C20H12N2O8 (P-1, triclinic) | r²SCAN+rVV10 | shortest H–O bond length 1.03 Å | shortest H–N bond length 1.06 Å | shortest C–H bond length 1.08 Å | dNN(C–C) 1.21 Å | shortest C–O bond length 1.22 Å
Fe2RuGe (Pmmm, orthorhombic) | DFT-r2SCAN | dNN(Fe–Fe) 2.51 Å | shortest Ru–Ge bond length 2.51 Å
Cu5ZnSb (P4/mmm, tetragonal) | DFT-r2SCAN | dNN(Cu–Cu) 2.53 Å | shortest Cu–Zn bond length 2.53 Å | shortest Cu–Sb bond length 2.71 Å
Ba4CuGa3 (Pmm2, orthorhombic) | DFT-r2SCAN | shortest Cu–Ga bond length 2.41 Å | dNN(Ga–Ga) 2.54 Å | shortest Ba–Cu bond length 3.32 Å | shortest Ba–Ga bond length 3.32 Å